Calculated properties

crystal; case; functional; remark; result
a-In2O3; "In atom (bonded to 5 O; 2.96 Å from the defect) at interstitial H (charge +1; as a hydroxyl; nearest metals In at 2.5 Å, In at 2.6 Å, In at 2.6 Å, In at 3.0 Å and In at 3.4 Å)"; r²SCAN; "such values missed their lab check, which had only other elements; a learned potential made the glass"; "¹¹⁵In NQCC (C_Q) -179 MHz; quadrupolar asymmetry 0.13"
In-Zn-O in the amorphous phase (In:Zn at. ratio 5:1); "In atom (bonded to 6 O; 3.80 Å from the defect) at an O vacancy with one H 2.3 Å away (charge -1; as H on metal; the missing O was bonded to 1 In and 2 Zn; the metals nearest to the vacant site are Zn at 1.5 Å, Zn at 1.6 Å, In at 1.8 Å, In at 3.0 Å and In at 3.7 Å)"; HSE06 on r2SCAN geometries; "such values missed their lab check, which had only other elements; a learned potential made the glass; it may ionize in a larger cell; metals trap two of the electrons, and in HSE06 such forms are almost never as stable as charge +1; the sign means little, as η is near 1"; ¹¹⁵In NQCC (C_Q) -248 MHz
In-Zn-O in the amorphous phase (In:Zn at. ratio 2:1); "In atom (bonded to 6 O; 2.82 Å from the defect) at interstitial H (charge +1; as a hydroxyl; nearest metals In at 2.6 Å, In at 2.7 Å, In at 2.8 Å, In at 2.9 Å and In at 3.0 Å)"; r²SCAN; "such values missed their lab check, which had only other elements; a learned potential made the glass; the sign means little, as η is near 1"; "¹¹⁵In NQCC (C_Q) 107 MHz; quadrupolar asymmetry 1"